First-principles data

Compound, Symmetry, Functional, Absorption of a small sphere in water (400 to 700 nm) [μm²/μm³], Absorption of a small sphere in water (700 to 1350 nm) [μm²/μm³]
ZrSc2Sr3As6, C2/m, r²SCAN+rVV10, 20, 9.8